compound, symmetry, functional, remark, result
V2GaC, P63/mmc, r²SCAN, not checked against measurements, "product ρλ of resistivity and mean free path (constant mean free path, along a) 9.89 ×10⁻¹⁶ Ω m²; product ρλ of resistivity and mean free path (constant mean free path, along c) 19.2 ×10⁻¹⁶ Ω m²; product ρλ of resistivity and mean free path (constant mean free path, averaged over directions) 11.8 ×10⁻¹⁶ Ω m²"
MnP-type NiSi, Pnma, LAK, not checked against measurements, "product ρλ of resistivity and mean free path (constant mean free path, along a) 10.8 ×10⁻¹⁶ Ω m²; product ρλ of resistivity and mean free path (constant mean free path, along b) 13.2 ×10⁻¹⁶ Ω m²; product ρλ of resistivity and mean free path (constant mean free path, along c) 14.5 ×10⁻¹⁶ Ω m²; product ρλ of resistivity and mean free path (constant mean free path, averaged over directions) 12.6 ×10⁻¹⁶ Ω m²"